Formula; Symmetry; System; Functional; Remark; Surface energy per unit area [J/m^2]
γ-titanium aluminide; -; (110) slab, film thickness 6.0 Å; PET-MAD-S 1.6 (machine-learned potential); -; 1.9
hexagonal HfN (hafnium nitride); P6_3/mmc, No. 194; (10-10) slab, film thickness 8.2 Å; DFT-PBE; -; 2.1
Cd2SeTe; P3m1; (11-20) surface, 8.9 Å film; DFT (r2SCAN); doubtful: it includes the strain energy of another functional's geometry; 0.2
LiFeP; P4/nmm; (100) surface, 3.6 Å film; DFT-PBEsol; doubtful; 1.8
monoclinic PtRu2; C2/m, No. 12; (110) slab, film thickness 7.8 Å; DFT (r2SCAN); doubtful: it includes the strain energy of another functional's geometry; 2.9
trigonal WSiC2; P3m1, No. 156; (11-20) slab, film thickness 7.7 Å; PET-OMat-S (machine-learned potential); -; 1.8
trigonal In2AgNiPd; P3m1, No. 156; (11-20) slab, film thickness 6.5 Å; DFT-PBEsol; -; 1.1
hexagonal Au2La; P6/mmm, No. 191; (10-11) slab, film thickness 13.5 Å; DFT-PBEsol; -; 0.8
orthorhombic SnZnTi2; Pmmm, No. 47; (110) slab, film thickness 11.8 Å; PET-OMAD-S (machine-learned potential); -; 1.3
Ta3CN2; Amm2; (010) surface, 13.8 Å film; DFT (r2SCAN); doubtful: it includes the strain energy of another functional's geometry; 3.3
rhombohedral YLuAsBi; R3m, No. 160; (11-20) slab, film thickness 4.2 Å; DFT-PBEsol; doubtful: it includes the strain energy of another functional's geometry; 1.0
rhombohedral CuAl; R-3m, No. 166; (11-20) slab, film thickness 4.1 Å; PET-OMAD-S (machine-learned potential); -; 1.5